Computed values

compound  theory  remark  harmonic lattice specific heat CV at 100 K [kJ/(kg K)]  harmonic lattice specific heat CV at 150 K [kJ/(kg K)]  harmonic lattice specific heat CV at 200 K [kJ/(kg K)]  harmonic lattice specific heat CV at 250 K [kJ/(kg K)]  harmonic lattice specific heat CV at 300 K [kJ/(kg K)]  harmonic lattice specific heat CV at 400 K [kJ/(kg K)]
amorphous Zn53In47 oxide  r2SCAN+rVV10  a learned potential made the glass  0.195  0.277  0.339  0.383  0.414  0.452